Calculated properties

r2SCAN gives V2Mo3Cr (Cmmm) an E_f of -0.04 eV per atom.
r²SCAN+U shifted to the HSE06 gap predicts that SrFePuO6 (#163) has a refractive index perpendicular to the c axis at 589 nm of 2.48 and an index of refraction along c at a wavelength of 589 nm of 2.15.
r2SCAN predicts that Mn4FeZnN2 (#187) has an occupation n_2p per N atom of 4.3 and a centre of gravity of the occupied N 2p states with respect to the Fermi energy of -5.91 eV.
r2SCAN gives ZrPt5P (#123) a N(EF) with SOC of 0.41 per eV per atom and a cohesive energy with SOC of 5.76 eV per atom.
r²SCAN+rVV10 predicts that AlPS4 (P222) has an average Al Bader charge of 2.36 e, an average P Bader charge of 1.48 e and an average S Bader charge of -0.96 e.
r2SCAN predicts that Zr2TaRh3 (#71) has an imaginary part of the interband dielectric function at 3 eV of 17 and an imaginary part of the interband dielectric function at 5 eV of 15.
HSE06 predicts that Sr3BiV3O12 (C2/m) has a calculated energy gap of 4.38 eV.
HSE06 predicts that Cu2ZnSiTeSe3 (#8) has a calculated energy gap of 1.34 eV.
r2SCAN gives K3Ir2O6 (#148) a ratio of bulk modulus to shear modulus of 2.45, a longitudinal wave velocity of 4.06 km/s, a transverse wave speed cT of 2.09 km/s, a mean acoustic wave velocity of 2.34 km/s, a θD of 275 K and a minimum lattice contribution to the thermal conductivity of 0.71 W/(m K).
r²SCAN+U shifted to the HSE06 gap predicts that La4V5Si4O22 (#2) has a refractive index at 589 nm in a direction 39° from the b axis of 1.51, a n (λ = 589 nm, E at 17° to a) of 1.78 and a n (λ = 589 nm, E nearly ⊥ ab) of 2.01.
r2SCAN gives La4Co3Ge8 (#25) a net magnetic moment μ of 0.00 Bohr magnetons per atom.
r2SCAN gives NiRh2In3 (#164) a volume-normalised absorption cross-section of a small spherical particle in water over 400–700 nm of 22 μm²/μm³ and a volume-normalised absorption cross-section of a small spherical particle in water over 700–1350 nm of 8.6 μm²/μm³.
r²SCAN+rVV10 predicts that C8H17ClF2N3O2P (#2) has an average C Bader charge of 0.46 e, an average H Bader charge of 0.10 e, an average P Bader charge of 3.70 e, an average O Bader charge of -1.37 e, an average N Bader charge of -1.62 e and an average Cl Bader charge of -0.20 e.
r2SCAN gives Ag3O4 (#14) a saturation magnetic polarisation Js of 0.081 T and a spin polarization ratio at the Fermi level of 19 %.
r2SCAN predicts that the 155Gd Mössbauer spectrum of Ba3Gd(BO3)3 (R-3) has a mean isomer shift δ with respect to a source in SmPd3 of 0.49 mm/s.
r²SCAN+rVV10 predicts that Rb4PuO4 (#12) has a largest spin magnetic moment in an atom-centered sphere of 2.70 Bohr magnetons.